DFT results

crystal; symmetry; theory; remark; result
Zr8Co2NiPt; P422; EAM (force field); without LO-TO splitting; highest-frequency Γ mode without LO–TO splitting 253 cm-1
V4Ni intermetallic; C2/m, No. 12; GGA-PBEsol; -; Debye temperature Θ_D from the average sound velocity 456.0 K